Computed values

[MACE-MPA-0+D3(BJ) (machine-learned potential)] half-Heusler ZrPdGe(110), film 8.6 angstroms in thickness: surface formation energy = 2.0 J/m^2
[vdW-DF-C09] Zn3Ga2Si3N8 (Cmm2), neutral Zn-on-Ga antisite defect (Zn_Ga) (next to 2 N), 32-atom host supercell, chemical potentials taken from the elemental phases (remark: doubtful: it includes the strain energy of another functional's geometry): ΔE_f = 1.2 eV
[HSE] Au6Ag2In(010) (C2/m), film 6.3 angstroms in thickness: work function = 4.6 eV
[r²SCAN] ordered Sn0.5GeSi1.5N4 (Cc): V/N = 12 A^3/atom
[r²SCAN] Cu3Sn(10-10) (P63/mmc), film 14.3 angstroms in thickness: density of states within about 0.2 eV of the Fermi energy = 0.348 states/eV per atom
[r²SCAN] Ti5V7 (P-3m1), Zr substituting for Ti (Zr_Ti) (next to 6 V), 1 of 15 replaced: energy of substitution = 0.1 eV
[r²SCAN] AsO2, P substituting for O (P_O) (site 1 of 3) in a sheet, 1 of 16 replaced: cell length a = 5.048 angstrom, b lattice parameter = 7.773 angstrom, distance between the outermost atomic planes = 5.750 angstrom, mean dopant–neighbour distance over the 2 closest atoms = 2.350 angstrom, relative change in area per atom = 2.008 %
[GGA-PBEsol] MgH2OCl2(001) (Pnma), film 5.6 angstroms in thickness: calculated energy gap = 4.1 eV
[r²SCAN] B2 RhIn, Ge substituting for In (Ge_In), 1 of 16 replaced: energy of substitution = 0.7 eV
[MGGAC] PtPdTeSe3 (Pc), (010) surface, 6.0 Å film: work function = 4.9 eV
[HSE] Fe6SiGe2 (P-62m): calculated energy gap = 0.0 eV
[r²SCAN] K5AuBi2 (R-3m), Cs substituting for K (next to 6 Bi and 8 K), 1 in 20: energy of substitution = 0.0 eV
[GGA-PBEsol] Rh5Pt2 (I4/mmm), (101) surface, 8.0 Å film: work function = 5.0 eV
[HSEsol] CdSnO3(010) (P21/m), film 9.8 angstroms in thickness: ionization potential (IP) = 6.9 eV
[SOGGA] Fe5Ge(11-20) (P-3m1), film 6.0 angstroms in thickness: density of states within about 0.2 eV of the Fermi energy = 0.945 states/eV per atom, spin polarization ratio near the Fermi energy = -26.51 %, max. atomic spin moment m_s = 2.521 Bohr magnetons
[MACE-MPA-0 (machine-learned potential)] K2AuAgO4 (Amm2): G_VRH = 13.78 GPa, modulus of elasticity (Hill average) = 35.57 GPa, VRH Poisson's ratio = 0.290, longitudinal wave velocity of the polycrystalline aggregate = 3.214 km/s, polycrystalline shear wave velocity = 1.747 km/s, θ_D from elastic constants = 211.9 K
[r²SCAN] CaPd4Ga2Al (R-3m), neutral Al-on-Ga antisite, 32-atom cell: density of states within about 0.4 eV of the Fermi energy = 0.312 states/eV per atom
[r²SCAN] ordered Rb0.5K1.5CdSn (Pm): cell length a = 6.944 angstrom, b lattice parameter = 6.503 angstrom, unit-cell edge length c = 7.107 angstrom
[rVV10] ordered Zr0.5Ti0.5Se1.5Te0.5 (Pm), neutral Te-on-Se antisite defect (Te_Se) (site 4 of 6), calculated in a cell of 24 atoms: density of states within about 0.4 eV of the Fermi energy = 0.389 states/eV per atom
[HSE] pyrite-type SnN2, neutral H interstitial defect (H_i), calculated in a cell of 24 atoms: calculated largest energy gap near the Fermi level = 1.300 eV, calculated energy gap between occupied and unoccupied states = 0.000 eV
[r2SCAN+SOC] HfTaAu (P4/nmm), (100) surface, 5.1 Å film: work function = 3.9 eV
[r2SCAN+SOC] IrCu3(11-20) (R-3m), film 7.8 angstroms in thickness (remark: doubtful: it includes the strain energy of another functional's geometry): surface formation energy = 2.2 J/m^2
[HSE] Pt3Bi4Te2 (P31m), I substituting for Te (I_Te), 1 of 6 replaced: density of states within about 0.4 eV of the Fermi energy = 0.355 states/eV per atom
[r2SCAN+rVV10] ordered Sc0.4In0.4Ga0.2N (C2/m): calculated energy gap = 1.9 eV